Simulation summary

Compound	Symmetry	Functional	Result
FeHfF6	Immm	r²SCAN+U	hull distance 17 meV per atom; theoretical density 4.30 g/cm³; formation energy with SOC -3.490 eV atom⁻¹
AlHfAu2	Fm-3m, No. 225	DFT-r2SCAN	average net Bader charge per Au atom -1.61 e; average net Bader charge per Hf atom 1.83 e; average net Bader charge per Al atom 1.38 e